formula; symmetry; system; theory; calculated band gap [eV]
tetragonal Cs₂SeI₄; I4/mmm; biaxial ε_∥ = +3%, (001) plane; DFT (PBEsol); 1.58